Computed values

compound; space group; method; average volume per atom [Å³ per atom]
PbAs; C2/m; r²SCAN+rVV10; 30